{"formula": "Cs2B12Br12", "sg": "R-3", "xc": "r2SCAN+rVV10", "crystallographic density Dx [g cm⁻³]": 3.63}
{"formula": "Sn4As3S", "sg": "Amm2, No. 38", "xc": "r2SCAN meta-GGA", "crystallographic density Dx [g cm⁻³]": 6.31}
{"formula": "Pd3Sb", "sg": "Pmmn, No. 59", "xc": "r2SCAN meta-GGA", "remark": "elastically unstable", "crystallographic density Dx [g cm⁻³]": 11.3}
{"formula": "FeCo6Ni", "sg": "Amm2, No. 38", "xc": "r2SCAN meta-GGA", "crystallographic density Dx [g cm⁻³]": 9.00}
{"formula": "CaPt5P2", "sg": "Immm, No. 71", "xc": "r2SCAN meta-GGA", "crystallographic density Dx [g cm⁻³]": 13.5}
{"formula": "ScZrAu", "sg": "Cmcm", "xc": "r2SCAN meta-GGA", "crystallographic density Dx [g cm⁻³]": 8.84}
{"formula": "BiCuIrO5", "sg": "Cc, No. 9", "xc": "r2SCAN meta-GGA", "crystallographic density Dx [g cm⁻³]": 8.61}
{"formula": "rhombohedral tricalcium silicate", "sg": "R3m, No. 160", "xc": "r2SCAN meta-GGA", "crystallographic density Dx [g cm⁻³]": 3.13, "expt.": "density 3.224 g/cm³ (hexagonal)"}
{"formula": "Ba2PdAu3Sn4", "sg": "P-4m2, No. 115", "xc": "r2SCAN meta-GGA", "crystallographic density Dx [g cm⁻³]": 9.29}
{"formula": "BaLaBiCuO5", "sg": "P4mm, No. 99", "xc": "r2SCAN meta-GGA", "crystallographic density Dx [g cm⁻³]": 7.17}
{"formula": "GaCrF5", "sg": "Immm", "xc": "r2SCAN+U", "crystallographic density Dx [g cm⁻³]": 4.00}
{"formula": "Ba2Rh3PtSb4", "sg": "P-4m2", "xc": "r2SCAN meta-GGA", "crystallographic density Dx [g cm⁻³]": 8.95}